Simulation summary

formula, symmetry, case, method, remark, result
"missing O atom with H added, near the boundary of amorphous HfO2 on amorphous Al2O3", -, 1.9 Å into the amorphous Al2O3 from interface 1, r²SCAN, one site in one model; the passivant doesn't stay bonded at the defect; the same calculation in HSE06 missed its lab check, Fermi level above the amorphous HfO2 VBM at which charge states +3 and +1 have equal formation energy 2.11 eV
3C-SiC, -, "Au_Si, 3C polytype, charge +1, spin 1, about C1 symmetry, nucleus: Au with 4 C at 2.10 to 2.12 Å, part of the defect, 2.12 Å from the atom with the most spin", PBEsol on HSE06 geometries, the ground state is unsure, Voronoi atomic spin population ρ 0.345 electrons
the reaction CCHCHCHCHCC* → CHCHCHC* + CHCC* on Al/Cu-terminated θ-CuAl2(101), -, -, harmonic transition-state theory on RPBE//rev-vdW-DF2, "the surface itself rearranges; the barrier may be far too high, as the path may not begin at the reactant's lowest pose", "log₁₀ of the forward rate constant k_f (s⁻¹) at 200 °C -4.8; log₁₀ of the forward rate constant k_f (s⁻¹) at 300 °C -1.8; log₁₀ of the forward rate constant k_f (s⁻¹) at 400 °C 0.4; common logarithm of the rate constant of the back reaction in s⁻¹ per site, at 300 °C and unit coverages 3.5"
non-crystalline In–Ga–Zn oxide with [In]:[Ga]:[Zn] = 10:1:1, -, "In atom (bonded to 5 O; to 6 O without the defect; 2.39 Å from the defect) at an O vacancy (charge +2; the missing O was bonded to 4 In; nearest metals In at 2.1 Å, In at 2.4 Å, In at 2.4 Å, In at 2.7 Å and In at 3.6 Å)", HSE06 on r2SCAN geometries, "such values missed their lab check, which had only other elements; a learned potential made the glass", ¹¹⁵In quadrupolar coupling constant C_Q -199 MHz
second transition state in the aqueous cleavage of the Si-O bond of Si(OH)2-O in the ring Si(OH)2O(SiH2O)4 (a cluster model of SiO2) by F⁻ with NH4⁺, -, "3 further explicit waters, etchant at 1 mol/L, its parts already together, associative path; at this point: Si-O breaks", B3LYP-D4/C-PCM, -, Si-O bond distance (bond to the leaving group) 2.349 angstrom; imaginary-mode frequency ν_i (magnitude) 184 cm-1
hydroxylated m-HfO2(-111) slab with 2.3 singly coordinated and 2.3 bridge-bonded OH groups per nm² of surface, -, "surface Hf atom (bonded to 6 O, and to F of the adsorbate; 1.8 Å below the adsorbate-free surface's top heavy atom) beside intact adsorbed SF4, coverage 0.76 per nm²", r2SCAN ΔSCF on r2SCAN+rVV10 geometries, "its lab check passed, but had no case like this; partly dissociated, with a bond stretched by over 18%; at best metastable, as a reacted form is lower; less sure for a transition metal in a compound", Hf 4f7/2 core-level shift with respect to the substrate line 0.18 eV; Hf 4f7/2 initial-state shift vs. the substrate line 0.06 eV; Hf 4f7/2 final-state shift vs. the substrate line 0.12 eV
amorphous In-Ga-Zn oxide (In:Ga:Zn = 1:4:1), -, "H atom (of a hydroxyl; nearest O at 0.966 and 2.23 Å; its O has Zn at 2.01 Å (which has 4 O), Ga at 2.01 Å (5 O)) at interstitial H (charge +1; as a hydroxyl; nearest metals Ga at 2.4 Å, Ga at 2.4 Å, Zn at 2.4 Å, Ga at 2.8 Å and Zn at 3.1 Å)", HSE06 on r2SCAN geometries, "such values missed their lab check, which had only other elements; a learned potential made the glass", NQCC C_Q for ²H 0.306 MHz; η_Q 0.04
PtSi, Pnma, "free-standing 0.95 nm diameter [001] nanowire, 28 atoms per repeat, as Pt14Si14, 300 K, current along the wire", RPBE on rescaled r2SCAN geometries, not checked against measurements; partly reconstructed from the ideal cut, ballistic conductance 2.32 G₀; area-specific ballistic conductance G_bal/A 0.248 ×10¹⁵ S/m²; Sharvin conductance per unit area relative to the bulk value 0.646; CRTA conductivity divided by the bulk value at identical τ 0.207
the aqueous equilibrium [Sn(OH)6]²⁻ + C6H6O2 ⇌ [Sn(C6H4O2)(OH)4]²⁻ + 2 H2O, -, "ligand, in any protonation state: catecholate", ωB97M-V/SMD//B3LYP-D4 with 12 explicit outer waters plus a DLPNO-CCSD(T) correction found without them, "not checked against measurements, and ωB97M-V/SMD's mean absolute error on binding constants is 2.5 log units", log K_eq at 25 °C 11.0
N2H4* + Br* → NH2NH* + HBr* on HfN(100) (Hf/N termination), -, -, harmonic transition-state theory on rev-vdW-DF2, "this method missed its lab check on barriers; freeing the products takes more than this barrier; the path's real top is probably higher; probably too high; only an estimate, as no saddle converged; a reactant or product has no intact minimum", "log10 of the forward rate constant in s⁻¹ at 200 °C, per site at unit coverages -1.5; log10 of the forward rate constant in s⁻¹ at 300 °C, per site at unit coverages 1.3; log10 of the forward rate constant in s⁻¹ at 400 °C, per site at unit coverages 3.3"
amorphous Ga-Zn mixed oxide with a molar Ga-to-Zn ratio of 1:5, -, "O atom (bonded to 1 Ga and 3 Zn at 1.82 to 2.13 Å), defect-free, quenched sample 3", HSE06 on r2SCAN geometries, such values missed their lab check; a learned potential made the glass, ¹⁷O NMR quadrupolar coupling parameter C_Q -1.85 MHz
gas-phase insertion TaH3Cp2 + SiHCl → TaH2(SiH2Cl)Cp2, -, -, PBE0-D3(BJ)//ωB97X-D3(BJ), the same calculation in ωB97M-V missed its lab check on activation energies, "enthalpy of activation at 298 K (singlet pathway, from separated reactants) -105.6 kJ mol⁻¹"
gaseous OsOF, -, name: fluorooxoosmium, binary-encounter-Bethe (BEB) theory on G0W0 levels//ωB97X-D3(BJ), not checked against measurements, maximum total EI cross section 8.53 Å²; E(σ_max) for electron-impact ionization 86 eV
short-circuited TiN(111)/Al0.67Sc0.33N(0001)/TiN(111) capacitor with a wurtzite film and Ti-terminated electrodes, -, "8 cation planes thick, ordered alloy with zigzag chains of the rarer cation, rock-salt TiN strained to fit the film, single domain, with Ga in place of all the outermost cations at its top interface, polarized toward the top interface", HSE06 band edges on the r2SCAN+rVV10 line-up, this method missed its lab check; the electrode is strained by up to 5.6%; an interface reacted, n-type Schottky barrier with polarisation pointing away from the interface 0.84 eV; electron Schottky barrier height with polarization pointing toward the interface 0.95 eV; p-type Schottky barrier with polarisation pointing away from the interface 3.29 eV; hole injection barrier at the electrode to which the polarization points 3.19 eV
hydroxylated α-Al2O3(0001) slab bearing 15.3 bridging OH per square nanometer of surface, -, "band of the antisymmetric Ru-C stretch of C bonded to O and Ru (mixed with the skeletal bend at Ru bonded to six C and O; one mode per cell) at the reacting site after the step Ru(chd)(CO)3 → Ru(chd)(CO)2* + CO (chd = 1,3-cyclohexadiene), 1.4 nm² cell", r2SCAN+rVV10, the product may have lower forms, bond length averaged over the stretching bonds 1.874 angstrom; Cartesian harmonic force constant k coupling the two atoms along their bond 11.4 eV/Å²; contrib. of named motion to band 57 %
non-crystalline In–Ga–Zn oxide with [In]:[Ga]:[Zn] = 2:1:2, -, "O atom (bonded to 2 In, 1 Ga and 1 Zn; to 1 In, 1 Ga and 1 Zn without the defect; 2.75 Å from the defect) at interstitial H (charge -1; as H on metal; nearest metals In at 1.8 Å, In at 2.0 Å, Zn at 2.4 Å, Zn at 2.7 Å and In at 3.2 Å)", HSE06 on r2SCAN geometries, such values missed their lab check; a learned potential made the glass; usually not the lowest form at this charge, ¹⁷O NMR quadrupolar coupling parameter C_Q 1.91 MHz